- Pb₄CdSe₂Te₃ (space group R3m): DFT-PBEsol lowest zone-center optical phonon frequency (negative if imaginary) 32.85 cm^-1, orientation-averaged phonon thermal conductivity at room temperature 0.981 W/(m K), orientation-averaged phonon thermal conductivity at room temperature for isotopically pure material 0.982 W/(m K)
- YPdAgGe2 (space group I-4m2): BEEF-vdW cell volume per atom 19.4 Å³ per atom